Calculated properties

rhombohedral Na2CaPbBr6 [R3, #146] by LDA (VWN) => calculated energy band gap 3.7 eV
orthorhombic TaNbCN [Pmm2, #25] by DFT (r2SCAN) => room-temperature resistivity 27 uOhm cm
monoclinic LuSc3N2O3 [Cm, #8] by DFT (r2SCAN) => electron band mass 1.12 m_e
Bi2STeCl2 [P3m1] by DFT (LDA) => lowest ω_opt(Γ) (< 0 if imaginary) 25.03 1/cm
monoclinic NaLi2Lu3S6 [C2/m, #12] by PET-OMat-S (machine-learned potential) => volume per atom 20 Å³/atom
Sc3RuAg2 [P4/mmm] by DFT (r2SCAN) => lowest ω_opt(Γ) (< 0 if imaginary) 76.04 1/cm
tetragonal BaPtGa3 [I4mm, #107] by DFT-PBEsol (remark: without LO-TO splitting) => highest Γ-point phonon frequency 185 1/cm
rhombohedral NaLaHf2O6 [R3, #146] by DFT (r2SCAN) (remark: without LO-TO splitting) => highest Γ-point phonon frequency 814 1/cm
trigonal Ga3NAs2 [P3m1, #156] by hybrid DFT (HSE06) => volume per atom 19 Å³/atom
CdLaPt2Al2 [P-3m1] by DFT-PBEsol (remark: without LO-TO splitting) => highest Γ-point phonon frequency 304 1/cm
Ta4V3 [P6/mmm] by hybrid DFT (HSE06) => isotropic shear modulus μ (Hill approximation) 59.81 GPa, E_Hill 164.1 GPa, elastic stiffness coefficient c11 271.6 GPa, elastic stiffness coefficient c12 187.1 GPa, elastic stiffness coefficient c13 164.9 GPa, elastic stiffness coefficient c33 342.4 GPa
rhombohedral HfZrCO [R3m, #160] by HSEsol+SOC => calculated energy band gap 0.0 eV
tetragonal Zn3WN4 [I-42m, #121] by hybrid DFT (HSE06) => calculated E_g^dir 3.528 eV
tetragonal TaCu5Al4 [P4/mmm, #123] by MS0 => DOS near E_F (about ±0.2 eV) 0.263 states/eV per atom
Ti3Ru [Cmcm] by MACE-MPA-0 (machine-learned potential) => Θ_D (elastic) 350.5 K
Sr3BaS4 [P4/mmm] by MVS (remark: doubtful) => electron band mass 0.44 m_e
TiCoCuAl [Pmm2] by EAM (force field) (remark: doubtful: it relaxed to a cell whose proportions differ from the given one's by over 8%) => lowest ω_opt(Γ) (< 0 if imaginary) 101.1 1/cm
monoclinic carbon diselenide [C2/c, #15] by HSE06+D3(BJ) (remark: without LO-TO splitting) => highest Γ-point phonon frequency 1293 1/cm
hexagonal CoCu2 [P-62m, #189] by DFT (r2SCAN) => magnetic moment 0.6 μ_B/atom
L12 Fe3Pt [Pm-3m, #221], biaxial ε_∥ = -1.2%, (110) plane by MACE-MPA-0 (machine-learned potential) => strain energy 3.227 meV/atom, average in-plane stress (tensile positive) -3.317 GPa
trigonal BaPb2N2 [P-3m1, #164], lattice fixed to that of BaCd2N2 by SCAN => calculated energy band gap 0.3 eV
HfV2C3 [P-3m1] by hybrid DFT (HSE06) (remark: doubtful: it includes the strain energy of another functional's geometry) => heat of formation -0.6 eV per atom
monoclinic AuBiO2 [P21/m, #11] by DFT (LDA) => heat of formation -1.0 eV per atom
triclinic CaAlGa3O7 [P1, #1] by hybrid DFT (HSE06) => calculated energy band gap 4.8 eV
hexagonal AuInSn [P63mc, #186] by DFT-PBEsol => ρ_0λ along c 12.32 10⁻¹⁶ Ω m²
Fe7Al2 [P-3m1], +2.4% biaxial strain in the (0001) plane by optB88-vdW => DOS near E_F (about ±0.2 eV) 0.780 states/eV per atom, degree of spin polarisation around E_F -23.84 %, max. atomic spin moment m_s 2.399 μ_B
monoclinic ZrVSi2O7 [C2, #5] by DFT (LDA) => electron band mass 1.78 m_e
tetragonal Bi3S3O2 [I4/mmm, #139], under uniaxial strain of +1.5% in the [100] direction by rVV10 => strain energy 1.325 meV/atom, uniaxial stress (+ tensile, − compressive) 1.313 GPa
tetragonal Ta3Ni2 [I4/mmm, #139] by DFT (r2SCAN) => crystallographic density D_x 14.56 g/cc, average nearest-neighbor distance 2.640 Å, lattice parameter a 3.153 Å, lattice constant c 15.14 Å, ⟨d⟩ from the Ni site to its 14 NNs 2.792 Å
BaPdO3 [Pm-3m] by hybrid DFT (HSE06) (remark: doubtful: it includes the strain energy of another functional's geometry) => heat of formation -1.3 eV per atom
cubic CaPdF6 [Fm-3m, #225] by HSE12s (remark: doubtful) => directionally averaged hole effective mass (harmonic mean) 4.495 m_e
cubic Nb3CrC4 [Pm-3m, #221] by AM05 => DOS near E_F (about ±0.4 eV) 0.443 states/eV per atom, degree of spin polarisation around E_F 17.88 %, max. atomic spin moment m_s 1.858 μ_B